First-principles data

Q: What does r2SCAN give for monoclinic Ca₂BeZn₃P₄ (No. 12)?
A: The theoretical Eg is 1.01 eV.

Task: estimate the r2SCAN result for a neutral V_O center in monoclinic Pr₂MgPdO₆ (No. 14) (remark: 4f moments left out).
Answer: net moment change per monovacancy (ΔM_vac) 0.00 μ_B

Q: What does r2SCAN give for monoclinic Hf₃Pd₄As₄ (No. 6)?
A: The magnetic moment per atom is 0.00 μB per atom.

Task: estimate the r2SCAN result for KRu2P2 (I4/mmm).
Answer: formation energy from the elements -0.74 eV per atom

Q: What does r2SCAN give for hexagonal LiTaW₃Te₂S₆ (No. 194)?
A: The magnetic moment per atom is 0.00 μB per atom.

Task: estimate the r²SCAN+rVV10 result for rhombohedral Ca₂LaCu₄ (No. 166).
Answer: formation energy from the elements -0.10 eV per atom

Task: estimate the r2SCAN result for a neutral V_Cd center in cubic Cd₄Zn₁₂Se₁₅ (No. 217) (cadmium-rich environment).
Answer: E_f 3.06 eV

Q: What does r2SCAN give for a Hᵢ center in tetragonal TiCoGa₄Al (No. 123)?
A: The binding energy Eb of one inserted H atom is -0.85 eV, the ΔV on adding one H atom is 3.3 Å^3 and the net cell magnetic moment change ΔM for one added H atom is 0.00 μ_B.

Q: What does r²SCAN+rVV10 give for the (001) surface of Ca9Bi2Te6 (Cmc21) (remark: may be polar)?
A: The E_surf is 0.65 J/m².

Task: estimate the PBEsol result for monoclinic Ni₂Cu₄₉Ge₆ (No. 8).
Answer: volume 11.7 Å^3/atom

Task: estimate the r2SCAN result for triclinic NaGe₂₈MoTe₆Se₂₄ (No. 1).
Answer: volumetric mass density 5.39 g/cm3, decomposition energy (negative if stable) 97 meV per atom and atomization energy per atom 3.32 eV per atom

Q: What does r2SCAN give for a neutral V_N center in trigonal RbZr₂N₃ (No. 164) (nitrogen-rich environment)?
A: The E_f is 3.82 eV.

Q: What does r²SCAN+rVV10 give for monoclinic Bi₂₃MoAs₈Se₂₄ (No. 8)?
A: The formation energy from the elements is -0.26 eV per atom.

Q: What does r²SCAN+rVV10 give for cubic Ag₃VS₄ (No. 218)?
A: The magnetic moment per atom is 0.00 μB per atom.

Q: What does r²SCAN+rVV10 give for Bi4Se5S (Cm) (no spin)?
A: The volumetric mass density is 7.06 g/cm3 and the atomization energy per atom is 3.03 eV per atom.

Task: estimate the r2SCAN result for orthorhombic Zr₂AlGeSi₂ (No. 38).
Answer: volume 17.4 Å^3/atom

Q: What does PBEsol give for tetragonal ScHf₄Te₄ (No. 87)?
A: The volumetric mass density is 9.93 g/cm3, the decomposition energy (negative if stable) is 109 meV per atom and the density of states at the Fermi level is 0.73 per eV per atom.

Q: What does r2SCAN give for orthorhombic Ti₂ZnSb₃ (No. 42)?
A: The volumetric mass density is 6.94 g/cm3, the decomposition energy (negative if stable) is 225 meV per atom, the atomization energy per atom is 3.27 eV per atom and the density of states at the Fermi level is 0.82 per eV per atom.

Q: What does r2SCAN give for hexagonal MnAs(101̄2) surface?
A: The work function Φ is 4.45 eV.

Q: What does PBEsol give for orthorhombic PdAl₃(111) surface (No. 63)?
A: The E_surf is 1.21 J/m².

Task: estimate the r2SCAN result for CsC8 (Cmmm).
Answer: volume 14.1 Å^3/atom

Task: estimate the r2SCAN result for monoclinic Cs₂CuSbO₄ (No. 11).
Answer: bulk modulus K 22 GPa

Task: estimate the r²SCAN+U result for VWO5 (P-1).
Answer: volume 12.9 Å^3/atom

Q: What does HSE06 give for monoclinic Na₃ScF₆?
A: The theoretical minimum vertical gap between the valence and conduction bands is 9.42 eV.

Q: What does r2SCAN give for monoclinic Sc₃Ti₃C₅ (No. 8) (remark: the magnetic order is undecided)?
A: The maximum magnetic moment on an individual atom is 0.06 μ_B, the magnetisation μ0M is 0.08 T and the absolute value of the spin polarization at EF is 71 %.

Task: estimate the HSE06 result for monoclinic LiSr₂Zn₂GaN₄ (No. 11).
Answer: theoretical minimum vertical gap between the valence and conduction bands 2.28 eV and theoretical E_gap with SO coupling 2.28 eV

Task: estimate the r²SCAN+rVV10 result for CsInF3 (Fm-3m).
Answer: volume 20.2 Å^3/atom

Task: estimate the r2SCAN result for tetragonal ordered Sn₀.₇₅Ge₀.₂₅ (No. 122).
Answer: magnetic moment per atom 0.00 μB per atom

Q: What does r2SCAN give for a dilute Cu impurity in trigonal Ta₂WC₃ (No. 164)?
A: The copper heat of solution is 1.34 eV, the Cu dissolution enthalpy under solute-saturated conditions is 1.34 eV, the lattice volume change per dissolved copper atom is -0.4 Å^3 and the heat of solution at saturation minus that from the element is 0.00 eV.

Task: estimate the HSE06 result for BaSr6GdMg8O16 (Pm).
Answer: theoretical Eg 0.29 eV

Task: estimate the r2SCAN result for cubic Ti₃Fe₄Si (No. 229).
Answer: volume 11.9 Å^3/atom

Task: estimate the r²SCAN+rVV10 result for monoclinic Ac₄PoTe₅ (No. 14).
Answer: magnetic moment per atom 0.00 μB per atom